Task: estimate the HSE06 result for sodium in an interstitial position in low quartz (silicon dioxide) (spin-polarized, total moment 0 μB at charge state +1 and 1 μB at charge state 0) (remark: one charge is never the lowest (negative U); one vibration describes it poorly; from an extrapolated curve; such values missed their lab check).
Answer: Huang–Rhys factor in charge state 0, starting from the geometry of charge state +1 84

Q: What does HSE06 give for rhodium in an interstitial position in monoclinic hafnium dioxide in P2₁/c (spin-polarized, total moment 1 μB at charge state 0 and 0 μB at charge state -1) (remark: one charge is never the lowest (negative U); one vibration describes it poorly; such values missed their lab check)?
A: The Huang–Rhys factor in charge state 0, starting from the geometry of charge state -1 is 61, the accepting-mode phonon energy ħΩ for charge state 0, along the 0/-1 configuration coordinate is 16 meV, the Huang–Rhys factor in charge state -1, starting from the geometry of charge state 0 is 88 and the accepting-mode phonon energy ħΩ for charge state -1, along the 0/-1 configuration coordinate is 19 meV.